DFT results

monoclinic Ca5N2S2 (space group C2/m) was studied in DFT (r2SCAN), where its second-order elastic constant C11 equals 112 GPa, its second-order elastic constant C12 equals 49.2 GPa, its second-order elastic constant C13 equals 33.7 GPa, its second-order elastic constant C22 equals 116 GPa, its second-order elastic constant C23 equals 61.3 GPa and its second-order elastic constant C33 equals 88.3 GPa.
Within DFT (r2SCAN), monoclinic Nb2ZrCa3N6 (space group C2/m) is found to have a second-order elastic constant C44 of 134 GPa, a second-order elastic constant C55 of 133 GPa, a second-order elastic constant C66 of 153 GPa, a second-order elastic constant C15 of -13.9 GPa, a second-order elastic constant C25 of 13.0 GPa and a second-order elastic constant C35 of 0.3 GPa.